Computed values

Compound  System  Theory  Shortest bond from adsorbate O to surface W [Å]
iPrOH adsorbed on bare W(110)  molecularly adsorbed at 0.88 per nm²  vdW-DF2  2.28